Crystal; System; Functional; Remark; Result
amorphous InGaZnO4 with 6.9 OH per nm²; "O atom (in HMoO3; bonded to Mo, and to Ga of the surface) of the adsorbed product of the step O-MoO2Cl* + H2O → O-MoO2(OH)* + HCl (earlier: MoO2Cl2 binds at O-H and loses Cl as HCl), coverage 0.86 per nm²"; r²SCAN ΔSCF on r²SCAN+rVV10 geometries; "its lab check passed, but had no case like this; one small patch, and a learned potential made the glass; the surface is metastable, as it has a lower form; the product may have lower forms"; "O 1s core-electron binding energy (CEBE) from the adsorbate-free substrate's vacuum level on a scale anchored to one measured line 536.07 eV; E_B(O 1s) − E_B(substrate O 1s) 1.52 eV; initial-state contribution to the O 1s core-level shift relative to the substrate peak 1.29 eV; final-state contribution to the O 1s core-level shift relative to the substrate peak 0.23 eV"
amorphous HfO2 with 6.7 OH per 100 Å² of surface; full inhibitor layer of benzenethiol (bound by PhSH + OH* → C6H5S* + H2O), inhibitor coverage 4.2 nm⁻² (molecules), 1.19 nm² cell; ωB97M-V//r²SCAN+rVV10; "r2SCAN+rVV10 missed its lab check on layers' densities and losses; one patch of a glass that a learned potential made; the full layer is unfavourable at 200 °C and 100 Pa"; "mean reaction energy per molecule -0.09 eV; ΔE for re-adding the most weakly bound molecule to the layer 0.27 eV"
gas-phase reaction MoO2Cl2 → MoO2Cl + Cl; -; a collision-limit estimate on ωB97M(2)//PBE0-D3(BJ); not checked against measurements; "upper bound on log10(k∞/s⁻¹) at 200 °C -28.1; upper bound on log10(k∞/s⁻¹) at 300 °C -20.1; upper bound on log10(k∞/s⁻¹) at 400 °C -14.6"
atomic F adsorbed on bare tetragonal W2N(001), of the β-Mo2N type; coverage of 0.68 × 10¹⁴ cm⁻²; rev-vdW-DF2; "the clean slab may have lower forms; the surface is metastable, as it has a lower form; a bond of the surface opens"; shortest F(adsorbate)-W(surface) bond length 1.94 angstrom